ZrN (100) [Fm-3m] on a SrTl (100) [Pm-3m] substrate by r²SCAN+rVV10 -> work of separation 1.37 J/m², shortest distance across 2.75 Å, contact potential -1.83 eV
SnO2 (101) [P4_2/mnm] on a TiS3 (001) [P2_1/m] substrate, fit 3 by r²SCAN+rVV10 -> work of separation 0.402 J/m², shortest distance across 2.85 Å, interface dipole 1.01 eV